First-principles data

r2SCAN ΔSCF on r2SCAN+rVV10 geometries gives an O atom (bonded to C, and to Zr of the surface) of intact adsorbed acetone on hydroxylated monoclinic ZrO2(-111) surface (4.5 bridging OH/nm²) (adsorbed at a surface density of 0.75 × 10¹⁴ per cm²) (remark: not checked against measurements; a bond of the surface opens) a core-level O 1s binding-energy shift (relative to O bonded to C in gaseous acetone) of -2.51 eV, an initial-state part of the O 1s shift (relative to O bonded to C in gaseous acetone) of -0.40 eV and a final-state (screening) part of the O 1s shift (relative to O bonded to C in gaseous acetone) of -2.11 eV.
PBEsol ΔSCF on r2SCAN+rVV10 geometries gives an O atom (bonded to C and Si, and to Hf of the surface) of intact adsorbed Si(OEt)4 on HfO2(001) (monoclinic, clean surface) (adsorbed at a surface density of 0.95 × 10¹⁴ per cm²) (remark: not checked against measurements; the surface is metastable, as it has a lower form; partly dissociated, with a bond stretched by over 18%; at best metastable, as a reacted form is lower) a core-level O 1s binding-energy shift (relative to O bonded to C and Si in gaseous Si(OEt)4) of 0.39 eV.
r2SCAN ΔSCF gives an O atom (neighbours Zn at 1.94 Å (which has 3 O), Zn at 2.01 Å (4 O), Zn at 2.01 Å (5 O), Zn at 2.04 Å (4 O); 3.33 Å from the defect) at interstitial H (charge -1; as H on metal; nearest metals Zn at 1.7 Å, Zn at 1.7 Å, Zn at 2.6 Å, In at 2.6 Å and In at 3.3 Å) in amorphous In-Zn-O with In:Zn = 1:5 (remark: not checked against measurements; a learned potential made the glass; usually not the lowest form at this charge; without the cell's charged background, about 0.2 eV higher per unit of positive charge) a core-level O 1s binding-energy shift (relative to its element's mean in the defect-free film) of 0.30 eV.
PBEsol ΔSCF on HSE06 geometries predicts that an O atom (bonded to 2 Si at 1.63 to 1.65 Å with an angle of 123°; 3.4 Å from the defect's centre; 0.3 Å into the amorphous SiO2 from the interface) at interstitial H (charge 0; spin moment 1 μB; 0.1 Å into the 4H-SiC from the interface) in a stack of SiO2 on 4H-SiC(1-100) (remark: atoms' shifts narrowly missed their lab check; one small model of the interface; the mean of any spin-split line) has a core-level O 1s binding-energy shift (relative to the mean line inside the amorphous SiO2 without the defect) of -0.68 eV.
LAK ΔSCF on r2SCAN geometries gives an O atom (neighbours Ga at 1.93 Å (which has 4 O), Ga at 1.93 Å (4 O), Zn at 2.00 Å (4 O), Zn at 2.05 Å (2 O); 2.86 Å from the defect) at an O vacancy with one H 2.2 Å away (charge -1; as H on metal; the missing O was bonded to 2 In and 1 Zn; the metals nearest to the vacant site are Zn at 1.7 Å, In at 2.0 Å, In at 2.4 Å, Zn at 2.9 Å and Ga at 3.5 Å) in amorphous In-Ga-Zn oxide (In:Ga:Zn = 2:1:2) (remark: not checked against measurements; a learned potential made the glass; metals trap two of the electrons, and in HSE06 such forms are almost never as stable as charge +1; without the cell's charged background, about 0.2 eV higher per unit of positive charge) a core-level O 1s binding-energy shift (relative to its element's mean in the defect-free film) of 1.06 eV.
PBEsol ΔSCF on r2SCAN+rVV10 geometries predicts that an O atom (bonded to P, and to Cu of the surface) of intact adsorbed POCl3 on bare Cu(111) (coverage 1.14 per nm²) (remark: not checked against measurements; at best metastable, as a reacted form is lower) has a core-level O 1s binding-energy shift (relative to O bonded to P in gaseous POCl3, after adding the adsorbate-free surface's work function) of -1.16 eV.
HSE06 ΔSCF on r2SCAN geometries gives the complex formed by a vacant oxygen site and strontium incorporated on the lanthanum sublattice (VO–SrLa) in rhombohedral AlLaO3 (R-3c) (charge +1, atom: O with 2 Al at 1.86 to 1.95 Å, 3 La at 2.65 to 2.70 Å and 1 Sr at 2.78 Å, 2.6 Å from the defect) (remark: such values missed their lab check) a core-level O 1s binding-energy shift (relative to the perfect crystal) of 0.28 eV.
HSE06 ΔSCF on r2SCAN geometries predicts that an O atom (neighbours Zn at 1.98 Å (which has 4 O), In at 2.18 Å (5 O), In at 2.23 Å (6 O), Zn at 2.24 Å (3 O); 3.2 Å from the defect) at an O vacancy (charge 0; the missing O was bonded to 3 Zn; nearest metals Zn at 1.5 Å, Zn at 1.7 Å, Zn at 1.7 Å, Zn at 2.9 Å and Zn at 3.2 Å) in amorphous In-Zn oxide (In:Zn = 1:2) (remark: not checked against measurements; a learned potential made the glass) has a core-level O 1s binding-energy shift (relative to its element's mean in the defect-free film) of -0.11 eV.
r2SCAN ΔSCF predicts that the complex formed by a vacant silicon site and fluorine incorporated on the oxygen sublattice (VSi–FO) in zircon (O4SiZr) (charge -3, atom: O with 2 Zr at 1.93 to 1.99 Å, 1.8 Å from the defect) (remark: such values missed their lab check) has a core-level O 1s binding-energy shift (relative to the perfect crystal) of -2.83 eV, an initial-state part of the O 1s shift (relative to the perfect crystal) of -2.18 eV and a final-state (screening) part of the O 1s shift (relative to the perfect crystal) of -0.65 eV.
r2SCAN ΔSCF gives an O atom (of a hydroxyl; neighbours Ga at 2.04 Å (which has 5 O), Zn at 2.19 Å (5 O), In at 2.21 Å (7 O); H at 0.974 Å; 0.97 Å from the defect) at interstitial H (charge +1; as a hydroxyl; nearest metals Zn at 2.3 Å, Ga at 2.4 Å, In at 2.6 Å, Ga at 3.0 Å and In at 3.0 Å) in a-InGaZnO (In:Ga:Zn = 3:2:1) (remark: a learned potential made the glass; without the cell's charged background, about 0.2 eV higher per unit of positive charge) a core-level O 1s binding-energy shift (relative to its element's mean in the defect-free film) of 1.53 eV.
HSE06 ΔSCF on r2SCAN geometries predicts that the complex formed by antisite silicon on the hafnium sublattice and boron incorporated on the silicon sublattice (SiHf–BSi) in HfO4Si (I41/amd) (charge -1, atom: O with 1 B at 1.45 Å and 2 Hf at 2.11 to 2.19 Å, 1.4 Å from the defect) (remark: such values missed their lab check) has a core-level O 1s binding-energy shift (relative to the perfect crystal) of -0.75 eV.
PBEsol ΔSCF on HSE06 geometries gives an O atom (bonded to 1 Al at 1.82 Å, 1 Ga at 1.89 Å and 1 In at 2.08 Å; bonded to the added Al; 3.3 Å into the amorphous InGaZn4O7 from the interface) at Al on Zn's site with added H (charge +2; 3.6 Å into the amorphous InGaZn4O7 from the interface) in a stack of non-crystalline HfO2 layer over a non-crystalline InGaZn4O7 underlayer (remark: atoms' shifts narrowly missed their lab check; one small model of the interface) a core-level O 1s binding-energy shift (relative to the same atom without the defect) of 1.14 eV, an initial-state part of the O 1s shift (relative to the same atom without the defect) of 0.88 eV and a final-state (screening) part of the O 1s shift (relative to the same atom without the defect) of 0.26 eV.
PBEsol ΔSCF on HSE06 geometries gives an O atom (bonded to 1 H at 0.98 Å, 1 Ga at 1.92 Å and 2 In at 2.23 to 2.47 Å; bonded to the added H; 5.8 Å into the amorphous InGaZnO4 from the interface) at C on O's site with added H (charge +7; 4.6 Å into the amorphous InGaZnO4 from the interface) in a stack of amorphous Al2O3 on amorphous InGaZnO4 (remark: atoms' shifts narrowly missed their lab check; one small model of the interface; includes a wider rearrangement of the stack; an unsure alignment; atoms move off their sites) a core-level O 1s binding-energy shift (relative to the mean line inside the amorphous InGaZnO4 without the defect) of 2.29 eV, an initial-state part of the O 1s shift (relative to the mean line inside the amorphous InGaZnO4 without the defect) of 1.49 eV and a final-state (screening) part of the O 1s shift (relative to the mean line inside the amorphous InGaZnO4 without the defect) of 0.80 eV.
PBEsol ΔSCF on HSE06 geometries predicts that an O atom (bonded to 3 Zr at 1.99 to 2.64 Å; 1.6 Å from the defect's centre; 3.4 Å into the amorphous ZrO2 from the interface) at an O vacancy (charge +2; 4.2 Å into the amorphous ZrO2 from the interface) in a stack of non-crystalline ZrO2 layer over a non-crystalline Al2O3 underlayer (remark: atoms' shifts narrowly missed their lab check; one small model of the interface; includes a wider rearrangement of the stack; atoms move off their sites) has a core-level O 1s binding-energy shift (relative to the mean line inside the amorphous ZrO2 without the defect) of -0.09 eV, an initial-state part of the O 1s shift (relative to the mean line inside the amorphous ZrO2 without the defect) of 0.04 eV and a final-state (screening) part of the O 1s shift (relative to the mean line inside the amorphous ZrO2 without the defect) of -0.13 eV.
LAK ΔSCF on r2SCAN geometries predicts that an O atom (neighbours Zn at 2.01 Å (which has 4 O), Zn at 2.03 Å (5 O), Zn at 2.04 Å (3 O), Zn at 2.05 Å (5 O); 3.37 Å from the defect) at an O vacancy with one H 2.4 Å away (charge -1; as H on metal; the missing O was bonded to 1 In and 2 Zn; the metals nearest to the vacant site are Zn at 1.5 Å, Zn at 1.6 Å, In at 2.4 Å, Zn at 2.8 Å and Zn at 2.9 Å) in amorphous In-Ga-Zn oxide (In:Ga:Zn = 5:1:6) (remark: not checked against measurements; a learned potential made the glass; it may ionize in a larger cell; metals trap two of the electrons, and in HSE06 such forms are almost never as stable as charge +1; without the cell's charged background, about 0.2 eV higher per unit of positive charge) has a core-level O 1s binding-energy shift (relative to its element's mean in the defect-free film) of -0.58 eV.
r2SCAN ΔSCF gives Ca on Al's site next to Y on Al's site in α-Al2O3 (R-3c) (charge -1, atom: O with 2 Al at 1.79 to 1.90 Å, 1 Y at 2.04 Å and 1 Ca at 2.23 Å, 2.0 Å from the defect) (remark: such values missed their lab check) a core-level O 1s binding-energy shift (relative to the perfect crystal) of -1.46 eV, an initial-state part of the O 1s shift (relative to the perfect crystal) of -1.30 eV and a final-state (screening) part of the O 1s shift (relative to the perfect crystal) of -0.16 eV.